Calculated properties

According to rev-vdW-DF2, ordered In₀.₂Ga₀.₈P (space group R3m) has a me* of 0.08 m_e.